crystal	space group	system	experimental value	theory	remark	result
K2CdCl4	I4/mmm, no. 139	-	-	rSCAN	-	mean electron effective mass 0.51 m_e
γ''-NbNi3	I4/mmm	-	-	DFT-LDA	-	density of states within about 0.2 eV of the Fermi level 0.396 states/eV per atom; mean Fermi velocity 4.203 10⁵ m/s
diamond (carbon)	-	+1.6% biaxial strain in the (001) plane	unstrained C (diamond, Fd-3m): band gap = 5.45 eV (298 K)	GLLB-SC	-	calculated band gap 4.64 eV
AlBNAs	R3m, no. 160	-	-	DFT-LDA	doubtful: the gap is so narrow that the bands may be inverted	hole mass (harmonic mean over directions) 0.313 m_e